{"compound": "ordered Ta0.75Nb0.25Se2", "space_group": "#164", "method": "HSE12s", "density of states within about 0.4 eV of the Fermi level [states/eV per atom]": 0.430}
{"compound": "Ca2ScAg3", "space_group": "P4/mmm", "method": "LDA", "density of states within about 0.4 eV of the Fermi level [states/eV per atom]": 0.753}